Computed values

Compound & Space group & Case & Method & Energy relative to the unstrained structure [meV per atom] & Mean in-plane stress σ_∥ (positive = tensile) [GPa] \\
\hline
SiO2 & C2, #5 & +0.75% biaxial strain in the (001) plane & PET-OMat-S+D3(BJ) (machine-learned potential) & 0.684 & 0.823 \\